compound; symmetry; case; functional; remark; isotropic component of the ¹⁷⁷Hf hyperfine tensor [MHz]; ¹⁷⁷Hf anisotropic hyperfine parameter b (A∥ = a + 2b) [MHz]
monoclinic HfO₂; -; Hf-site Sc complexed with an O vacancy, charge +2, spin 1/2, on the O site with 3 Hf at a mean 2.08 Å, about C1 symmetry, nucleus: Hf with 7 O at 2.03 to 2.23 Å, 2.19 Å from the atom with the most spin; HSE; the isotropic part lacks core polarization; -12.5; -0.36
ordered Hf₀.₅Zr₀.₅O₂; Pc; Hf-site Sc complexed with Hf-site Ta, polar orthorhombic phase, Hf and Zr in alternate (001) planes, charge -1, spin 1/2, about C1 symmetry, nucleus: Hf with 7 O at 2.04 to 2.27 Å, 3.79 Å from the atom with the most spin; DD-PBE0 on HSE06 geometries; "hardly checked against measurements for such a metal; the isotropic part lacks core polarization"; 2.22; 0.36